GaIn3As3P at a strain of −1.15% / golden rule with model ε(q) on k·p from HSE with spin-orbit coupling, exact exchange interpolated by composition / log10 of the direct Auger recombination coefficient for holes -28.25 cm⁶/s